Computed values

Task: estimate the HSE06 on r2SCAN geometries result for a Ga atom (with a share of the trapped electrons; neighbours O at 1.89, 1.90 and 1.99 Å; nearest metal Zn at 2.43 Å; 3.12 Å from the defect) at interstitial H (charge -1; as a hydroxyl; nearest metals Ga at 2.4 Å, Zn at 2.7 Å, Ga at 2.8 Å, Ga at 3.0 Å and Ga at 3.0 Å) in amorphous gallium-zinc oxide (2:1 Ga:Zn) (remark: such values missed their lab check; a learned potential made the glass; metals trap two of the electrons).
Answer: gallium-71 quadrupolar coupling C_Q -23.5 MHz and EFG asymmetry parameter η 0.59